According to transition-state theory on r2SCAN+rVV10 with PBEsol's prefactor, a lone Rh adatom at a square-microfaceted A step on Pt(111) (remark: this method missed its lab check on barriers; functionals disagree on its spin; the slab's magnetism may be an artefact; the prefactor is assumed, and may be tenfold off) has a rate per path of descending the step by exchange (25 °C) of 1e+08 s⁻¹, a rate per path of descending the step by exchange (100 °C) of 7.6e+08 s⁻¹, a rate per path of descending the step by exchange (250 °C) of 7.7e+09 s⁻¹ and a rate per path of descending the step by exchange (400 °C) of 2.8e+10 s⁻¹.

According to transition-state theory on r2SCAN+rVV10, an Al monomer at a close-packed step on Au(100) (remark: this method missed its lab check on barriers; the prefactor is assumed, and may be tenfold off) has a rate per path of descending the step by exchange (25 °C) of 1e+06 s⁻¹, a rate per path of descending the step by exchange (100 °C) of 2.4e+07 s⁻¹, a rate per path of descending the step by exchange (250 °C) of 9.1e+08 s⁻¹ and a rate per path of descending the step by exchange (400 °C) of 6.9e+09 s⁻¹.